Simulation summary

formula	space group	system	functional	remark	result
Ga4Al3As7	Cm	Cm atomic arrangement with 48% mixed pairs	MACE-MPA-0 (machine-learned potential)	-	elastic Debye temperature 321.3 K
HfZr2Ti2N5	C2/m	-1% isotropic strain within the (001) plane	DFT (PBE)	-	lattice constant a 9.865 Å; lattice constant b 4.429 Å; lattice constant c 7.047 Å; density 7.965 g/cm³; mean distance to the nearest neighbour 2.181 Å; shortest distance from N to its first shell of neighbours 2.157 Å
ZrCuSi2	P4/nmm	-1% biaxial strain in the (001) plane	revPBE	-	calculated band gap 0.0 eV
LiCuSi2	Cmcm	-	MACE-MPA-0 (machine-learned potential)	-	bulk modulus 68 GPa
La2MnAlO6	P4/mmm	at 4 GPa	DFT (PBEsol)	doubtful	net moment 0.4 μB/atom
germanium selenide	-	nanosheet, +3% in-plane biaxial strain	HSEsol	-	ionization energy 5.0 eV
MgAl3B8	Pmmm	+2.4% biaxial strain in the (001) plane	DFT (PBEsol)	-	longest distance from B to its first shell of neighbours 1.802 Å; strain normal to the (001) plane -0.293 %
MnFe2	C2/m	-	DFT (PBE)	-	density of states within about 0.4 eV of the Fermi level 1.117 states/eV per atom; largest spin moment on one atom 1.595 μB
Al2TaPO8	P2	-	DFT (PBE)	-	volume 9 Å³/atom
YAgCr2O6	Pmn21	-	DFT (r2SCAN)	-	net moment 0.4 μB/atom
LiCdFeF6	P-31c	-	PBE+U	-	largest spin moment on one atom 4.420 μB
cesium auride	Pm-3m	-	DFT (LDA)	-	hole mass (harmonic mean over directions) 0.098 m_e
polar orthorhombic zirconium dioxide	-	-	DFT (LDA)	-	hole mass (harmonic mean over directions) 1.913 m_e
ScGe2SbTe5	P3m1	uniaxial [1-100] strain of +1.6%	HSEsol	-	calculated smallest direct gap 0.623 eV
ScGa2AlO6	R3	-1.5% isotropic strain within the (0001) plane	DFT (LDA)	-	calculated band gap 3.8 eV
Zr3Cl4F2	-	nanosheet	HSE06@PBE	-	ionization energy 4.1 eV